Calculated properties

- Ac$_{3}$O$_{4}$I (space group P4/mmm): r2SCAN shifted to the HSE06 gap zero-frequency electronic refractive index 2.02, optical permittivity ε$_{opt}$ 4.08, refractive index at 589 nm 2.07, Δn(λ → ∞) 0.056, optical birefringence at 589 nm 0.065, Abbe number V$_{d}$ 30
- CeFe₂GeO₆ (space group C2/m): r2SCAN+U shifted to the HSE06 gap zero-frequency electronic refractive index 2.18, optical permittivity ε$_{opt}$ 4.75, refractive index at 589 nm 2.36, Δn(λ → ∞) 0.047, optical birefringence at 589 nm 0.036, direct absorption onset at α = 1 μm⁻¹ 2.15 eV